Computed values

| Crystal | Space group | Case | Theory | Lattice constant a [Å] | Lattice constant c [Å] | Density [g/cm³] | Mean distance to the nearest neighbour [Å] | Shortest distance from Cu to its first shell of neighbours [Å] | Longest distance from Cu to its first shell of neighbours [Å] |
|---|---|---|---|---|---|---|---|---|---|
| KCuCl₂ | R3̄m, No. 166 | +2% biaxial strain parallel to (0001) | r2SCAN meta-GGA | 4.869 | 21.14 | 1.991 | 2.357 | 2.091 | 2.091 |
| Nb₃Ru₄Cu | I4/mmm, No. 139 | - | r2SCAN meta-GGA | 4.422 | 12.30 | 10.31 | 2.639 | 2.703 | 3.127 |